DFT results

## HfZrNi2Sn2 (space group R3m), point defect Zr_Ni^0 (next to 1 Hf, 4 Sn and 3 Zr), 24-atom cell
DFT (LDA) results
remark: doubtful: the moment doesn't fit the electron count, so bands are partly filled on this k-mesh
net spin magnetization integrated over the cell: 0.650 μ_B
maximum spin magnetic moment on a single atom: 0.132 μ_B

## BNbO4 (space group I41/amd)
DFT-r2SCAN results
enthalpy of formation: -2.75 eV/atom

## W2SeTe3 (space group P3m1), point defect V_Se^0, 24-atom cell, from the pure elements
SCAN results
remark: doubtful: it includes the strain energy of another functional's geometry
E_f: 3.60 eV

## GeSb2Se4 (space group R3m), two-dimensional (2D) nanosheet, 1 layer
optB88-vdW results
energy of cleavage: 0.44 J/m2

## PtNiAl3 (space group Cm), under -0.5% of biaxial strain in the (11-20) plane
AM05 results
density of states within about 0.4 eV of the Fermi energy: 0.239 states/eV per atom

## SnSiC2 (space group P-4m2), point defect V_Si^0, 32-atom cell, from the pure elements
DFT (LDA) results
remark: doubtful: it includes the strain energy of another functional's geometry
E_f: 8.20 eV

## CuS2 (space group Pa-3), point defect V_S^0, 24-atom cell, S-rich
PET-OMAD-S (machine-learned potential) results
E_f: 1.15 eV

## Ga3P2As (space group Imm2), (010) surface, 17.8 Å film
RPBE results
remark: doubtful: it includes the strain energy of another functional's geometry
surface energy γ: 0.62 J/m2

## Al5GaP2As3Sb (space group Cm)
DFT (LDA) results
hole effective mass mh* harmonically averaged over directions: 0.260 m_e

## CrB-type TaB, (001) slab, 9.4 Å film
WC results
density of states within about 0.2 eV of the Fermi energy: 0.281 states/eV per atom

## Sc3In2N5 (space group C2/m), point defect Li_i^0, 30-atom cell
DFT-PBEsol results
calculated width of the largest electronic gap close to EF: 1.148 eV
calculated gap between the highest occupied and lowest unoccupied levels: 0.000 eV

## HfZr2TiO8 (space group P2), point defect F_O (site 2 of 4), 1 in 32
DFT-r2SCAN results
net spin magnetization integrated over the cell: 1 μ_B
maximum spin magnetic moment on a single atom: 0.207 μ_B

## HfSnS4, (110) film, about 8 Å thick ({100} on the underlying cubic axes), with O for the outermost S
HSE06@PBE results
calculated Eg^dir: 1.675 eV

## Co3NiGeSi3 (space group R3), point defect Ga_Ge, 1 in 4
optB86b-vdW results
remark: doubtful: it includes the strain energy of another functional's geometry
substitution energy E_sub: -0.64 eV

## TiCl3, Sn substituting for Ti in a sheet, 25% Sn
DFT-PBE results
E_vac − E_VBM: 5.33 eV

## tetragonal WSi2 (space group I4/mmm), neutral W vacancy, 27-atom cell
DFT-PBE results
density of states within about 0.4 eV of the Fermi energy: 0.173 states/eV per atom